Compound & Symmetry & Theory & Electron effective mass m* [m_e] \\
\hline
K2Tl2SnCl6 & C2/m & r2SCAN+rVV10 & 0.64 \\